Calculated properties

We ran LAK on r2SCAN geometries on an O atom (neighbours Ga at 1.88 Å (which has 3 O), In at 2.12 Å (6 O), In at 2.17 Å (6 O); 3.1 Å from the defect) at an O vacancy (charge 0; the missing O was bonded to 1 In and 2 Ga; nearest metals Ga at 1.5 Å, Ga at 1.6 Å, In at 2.3 Å, In at 3.5 Å and Ga at 3.6 Å) in amorphous oxide of In and Ga in the atomic ratio 1:1 (remark: such values missed their lab check; a learned potential made the glass; includes a lasting rearrangement of the glass) and found that its C_Q(¹⁷O) is 4.67 MHz and its EFG asymmetry parameter η is 0.75.

When an O atom (bonded to 3 In; 3.05 Å from the defect) at an O vacancy (charge +2; the missing O was bonded to 3 In; nearest metals In at 2.5 Å, In at 2.9 Å, In at 3.2 Å, In at 3.6 Å and In at 3.8 Å) in amorphous In2O3 is calculated with LAK on r2SCAN geometries (remark: such values missed their lab check; a learned potential made the glass; includes a lasting rearrangement of the glass), the C_Q(¹⁷O) is 3.35 MHz.

When an O atom (bonded to 2 Ga and 2 Zn at 1.87 to 2.42 Å) in amorphous 1:3:2 indium-gallium-zinc oxide (defect-free, quenched sample 5) is calculated with r²SCAN (remark: such values missed their lab check; a learned potential made the glass), the C_Q(¹⁷O) is 3.25 MHz and the EFG asymmetry parameter η is 0.47.

We ran LAK on r2SCAN geometries on an O atom (bonded to 1 In, 1 Ga and 2 Zn; 2.74 Å from the defect) at an O vacancy holding one H (charge +1; as H on metal; the missing O was bonded to 2 Ga and 1 Zn; nearest metals Ga at 1.7 Å, Ga at 1.9 Å, Zn at 2.0 Å, In at 3.2 Å and Zn at 3.4 Å) in amorphous 1:1:2 indium-gallium-zinc oxide (remark: such values missed their lab check; a learned potential made the glass) and found that its C_Q(¹⁷O) is -2.62 MHz.

We ran HSE06 on r2SCAN geometries on an O atom (bonded to 3 In and 1 Zn; 3.83 Å from the defect) at interstitial H (charge +1; as a hydroxyl; nearest metals Zn at 2.4 Å, In at 2.7 Å, In at 2.9 Å, In at 2.9 Å and In at 2.9 Å) in amorphous 5:1:3 indium-gallium-zinc oxide (remark: such values missed their lab check; a learned potential made the glass; includes a lasting rearrangement of the glass) and found that its C_Q(¹⁷O) is 2.99 MHz.

We ran HSE06 on r2SCAN geometries on an O atom (bonded to 1 In and 2 Ga; 2.73 Å from the defect) at interstitial H (charge -1; as a hydroxyl; nearest metals Zn at 2.4 Å, In at 2.6 Å, In at 3.0 Å, Ga at 3.2 Å and Ga at 3.2 Å) in amorphous InGaZnO4 of low density (5.24 g/cm³) (remark: such values missed their lab check; a learned potential made the glass; metals trap two of the electrons, and in HSE06 such forms are almost never as stable as charge +1; includes a lasting rearrangement of the glass) and found that its C_Q(¹⁷O) is 3.90 MHz.

We ran LAK on r2SCAN geometries on an O atom (bonded to 2 Ga and 2 Zn at 1.83 to 2.49 Å) in amorphous 5:1:6 indium-gallium-zinc oxide (defect-free, quenched sample 3) (remark: such values missed their lab check; a learned potential made the glass) and found that its C_Q(¹⁷O) is 4.47 MHz.

When an O atom (bonded to 3 Ga; 2.25 Å from the defect) at interstitial H (charge +1; as a hydroxyl; nearest metals Ga at 2.3 Å, Ga at 2.3 Å, Ga at 2.8 Å, Ga at 2.8 Å and Ga at 3.2 Å) in Ga2O3 in the amorphous state is calculated with r²SCAN (remark: such values missed their lab check; a learned potential made the glass), the C_Q(¹⁷O) is 6.52 MHz and the EFG asymmetry parameter η is 0.20.

When an O atom (bonded to 3 Ga; 2.91 Å from the defect) at an O vacancy holding one H (charge -1; as H on metal; the missing O was bonded to 3 Ga; nearest metals Ga at 1.5 Å, Ga at 1.7 Å, Ga at 1.9 Å, Ga at 3.3 Å and Ga at 3.5 Å) in amorphous oxide of Ga and Zn in the atomic ratio 5:1 is calculated with HSE06 on r2SCAN geometries (remark: such values missed their lab check; a learned potential made the glass; metals trap two of the electrons, and in HSE06 such forms are almost never as stable as charge +1), the C_Q(¹⁷O) is 5.19 MHz.

When an O atom (bonded to 3 In and 1 Ga; 3.34 Å from the defect) at an O vacancy holding two H (charge +2; as one H on metal and a hydroxyl; the missing O was bonded to 2 In, 1 Ga and 1 Zn; nearest metals In at 2.0 Å, In at 2.2 Å, Ga at 2.2 Å, Zn at 2.9 Å and Ga at 3.4 Å) in amorphous In-Ga-Zn oxide (In:Ga:Zn = 3:1:2) is calculated with HSE06 on r2SCAN geometries (remark: such values missed their lab check; a learned potential made the glass; the sign means little, as η is near 1), the C_Q(¹⁷O) is -3.57 MHz.

We ran LAK on r2SCAN geometries on an O atom (bonded to 2 In, 1 Ga and 1 Zn; 3.00 Å from the defect) at interstitial H (charge -1; as a hydroxyl; nearest metals Ga at 2.3 Å, In at 2.4 Å, Zn at 2.7 Å, In at 2.7 Å and Zn at 2.8 Å) in amorphous 2:1:2 indium-gallium-zinc oxide (remark: such values missed their lab check; a learned potential made the glass; it may ionize in a larger cell; metals trap two of the electrons, and in HSE06 such forms are almost never as stable as charge +1) and found that its C_Q(¹⁷O) is -1.86 MHz.

When an O atom (bonded to 1 In and 3 Zn; 3.30 Å from the defect) at an O vacancy (charge 0; the missing O was bonded to 4 Zn; nearest metals Zn at 1.5 Å, Zn at 1.9 Å, Zn at 2.2 Å, Zn at 2.3 Å and Zn at 3.3 Å) in amorphous oxide of In and Zn in the atomic ratio 1:3 is calculated with r²SCAN (remark: such values missed their lab check; a learned potential made the glass; includes a lasting rearrangement of the glass), the C_Q(¹⁷O) is -2.27 MHz and the EFG asymmetry parameter η is 0.53.

We ran r²SCAN on an O atom (bonded to 1 In and 2 Ga; 2.74 Å from the defect) at an O vacancy holding two H (charge +2; as one H on metal and a hydroxyl; the missing O was bonded to 1 In, 2 Ga and 1 Zn; nearest metals Zn at 1.8 Å, In at 2.0 Å, Ga at 2.4 Å, Ga at 2.8 Å and Ga at 3.2 Å) in amorphous 1:2:1 indium-gallium-zinc oxide (remark: such values missed their lab check; a learned potential made the glass; includes a lasting rearrangement of the glass) and found that its C_Q(¹⁷O) is 4.94 MHz and its EFG asymmetry parameter η is 0.39.

We ran r²SCAN on an O atom (bonded to 3 In and 1 Zn; 3.33 Å from the defect) at an O vacancy holding one H (charge -1; as H on metal; the missing O was bonded to 2 In and 1 Ga; nearest metals In at 1.7 Å, In at 1.8 Å, In at 2.1 Å, In at 3.0 Å and In at 3.6 Å) in amorphous In-Ga-Zn oxide (In:Ga:Zn = 4:1:1) (remark: such values missed their lab check; a learned potential made the glass; it may ionize in a larger cell; metals trap two of the electrons, and in HSE06 such forms are almost never as stable as charge +1) and found that its C_Q(¹⁷O) is 3.08 MHz and its EFG asymmetry parameter η is 0.38.

When an O atom (bonded to 1 In and 2 Ga; 2.03 Å from the defect) at an O vacancy (charge +2; the missing O was bonded to 1 In and 2 Ga; nearest metals Ga at 1.7 Å, Ga at 2.1 Å, In at 2.8 Å, Zn at 3.0 Å and Ga at 3.4 Å) in amorphous 1:4:1 indium-gallium-zinc oxide is calculated with LAK on r2SCAN geometries (remark: such values missed their lab check; a learned potential made the glass), the C_Q(¹⁷O) is 4.37 MHz.

We ran r²SCAN on an O atom (bonded to 2 Ga and 1 Zn; 2.86 Å from the defect) at interstitial H (charge -1; as H on metal; nearest metals Ga at 1.6 Å, Ga at 1.9 Å, Ga at 2.6 Å, Zn at 2.7 Å and Zn at 3.2 Å) in amorphous oxide of Ga and Zn in the atomic ratio 2:1 (remark: such values missed their lab check; a learned potential made the glass; usually not the lowest form at this charge) and found that its C_Q(¹⁷O) is 3.05 MHz and its EFG asymmetry parameter η is 0.04.

We ran LAK on r2SCAN geometries on an O atom (bonded to 2 In and 2 Zn; 3.57 Å from the defect) at an O vacancy holding one H (charge +1; as H on metal; the missing O was bonded to 1 In and 3 Zn; nearest metals In at 2.0 Å, Zn at 2.1 Å, Zn at 2.2 Å, Zn at 2.7 Å and Zn at 3.2 Å) in amorphous 3:1:1 indium-gallium-zinc oxide (remark: such values missed their lab check; a learned potential made the glass; the sign means little, as η is near 1) and found that its C_Q(¹⁷O) is -1.42 MHz.

We ran r²SCAN on an O atom (bonded to 1 In and 3 Zn; 3.18 Å from the defect) at an O vacancy holding two H (charge +2; as one H on metal and a hydroxyl; the missing O was bonded to 2 In and 2 Zn; nearest metals Zn at 1.9 Å, In at 2.0 Å, In at 2.3 Å, Zn at 3.0 Å and Zn at 3.5 Å) in amorphous oxide of In and Zn in the atomic ratio 1:2 (remark: such values missed their lab check; a learned potential made the glass) and found that its C_Q(¹⁷O) is 2.02 MHz and its EFG asymmetry parameter η is 0.45.

We ran r²SCAN on an O atom (bonded to 3 In; 3.78 Å from the defect) at interstitial H (charge +1; as a hydroxyl; nearest metals In at 2.6 Å, In at 2.6 Å, Ga at 2.8 Å, In at 2.8 Å and In at 3.2 Å) in amorphous In-Ga oxide (In:Ga = 3:1) (remark: such values missed their lab check; a learned potential made the glass; includes a lasting rearrangement of the glass) and found that its C_Q(¹⁷O) is -3.64 MHz and its EFG asymmetry parameter η is 0.83.

We ran LAK on r2SCAN geometries on an O atom (bonded to 1 Ga and 2 Zn at 1.83 to 1.92 Å) in amorphous 4:2:3 indium-gallium-zinc oxide (defect-free, quenched sample 6) (remark: such values missed their lab check; a learned potential made the glass) and found that its C_Q(¹⁷O) is 3.27 MHz.

When an O atom (bonded to 1 In and 3 Zn; 3.56 Å from the defect) at an O vacancy (charge +2; the missing O was bonded to 1 In and 3 Zn; nearest metals Zn at 2.3 Å, Zn at 2.3 Å, Zn at 2.5 Å, In at 2.5 Å and Zn at 3.0 Å) in amorphous oxide of In and Zn in the atomic ratio 1:1 is calculated with HSE06 on r2SCAN geometries (remark: such values missed their lab check; a learned potential made the glass), the C_Q(¹⁷O) is 2.19 MHz.

We ran LAK on r2SCAN geometries on an O atom (bonded to 3 In and 1 Zn at 2.08 to 2.27 Å) in amorphous 1:1:4 indium-gallium-zinc oxide (defect-free, quenched sample 3) (remark: such values missed their lab check; a learned potential made the glass; the sign means little, as η is near 1) and found that its C_Q(¹⁷O) is 2.06 MHz.

When an O atom (bonded to 2 Ga and 1 Zn; 3.92 Å from the defect) at interstitial H (charge +1; as a hydroxyl; nearest metals Zn at 2.4 Å, Ga at 2.4 Å, Ga at 2.5 Å, Ga at 2.5 Å and Zn at 2.6 Å) in amorphous 1:3:6 indium-gallium-zinc oxide is calculated with LAK on r2SCAN geometries (remark: such values missed their lab check; a learned potential made the glass; includes a lasting rearrangement of the glass), the C_Q(¹⁷O) is 4.70 MHz.

When an O atom (bonded to 3 In and 1 Zn; 2.99 Å from the defect) at interstitial H (charge -1; as a hydroxyl; nearest metals Ga at 2.3 Å, Zn at 2.5 Å, Ga at 2.6 Å, In at 2.8 Å and In at 2.8 Å) in amorphous In-Ga-Zn oxide (In:Ga:Zn = 3:2:1) is calculated with LAK on r2SCAN geometries (remark: such values missed their lab check; a learned potential made the glass; metals trap two of the electrons, and in HSE06 such forms are almost never as stable as charge +1; includes a lasting rearrangement of the glass), the C_Q(¹⁷O) is -2.70 MHz.